Task: estimate the DFT-r2SCAN result for a metal with a share of the trapped electrons at an O vacancy (charge 0) in amorphous InGaZnO_x (In/Ga/Zn molar ratio 10/1/1) (remark: such values missed their lab check; a learned potential made the glass; some sites may ionize in a larger cell; some sites aren't minima in HSE06; some sites include a lasting rearrangement of the glass).
Answer: mean abs(C_Q) of ⁷¹Ga for 7 sites with Ga as that atom 14.3 MHz, minimum absolute ⁷¹Ga quadrupolar coupling constant C_Q among 7 sites where that atom is Ga 8.2 MHz, largest magnitude of the ⁷¹Ga quadrupole coupling constant C_Q over 7 sites where the metal is Ga 18.7 MHz and 1σ width of the distribution of ⁷¹Ga quadrupolar coupling magnitudes C_Q over 7 sites where that atom is gallium 4.0 MHz